First-principles data

formula	space group	functional	refractive index n (λ → ∞)	electronic dielectric constant	refractive index n (λ = 589 nm)	long-wavelength birefringence	birefringence at 589 nm	Abbe no.
monoclinic Cs6H2Br3F	C2/m, monoclinic	r²SCAN+rVV10 shifted to the HSE06 gap	1.65	2.72	1.68	0.015	0.018	30